α-cristobalite SiO2(101) with 4.9 single silanols per nm², C atom (in CH3; bonded to 3 H, and to Si of the surface) of reacted GaMe (split into GaHO (with OH from the slab, with no bond to the surface) and CH3 (on Si)), coverage 0.61 per nm²
functional: r2SCAN on r2SCAN+rVV10 geometries
remark: other products may be lower
ground-state Bader charge of C: -0.80 e
final-state Bader charge of C, including the core-hole charge: -1.46 e
ΔN_Bader of the adsorbate (core-hole state minus ground state, overestimates charge transfer): 0.21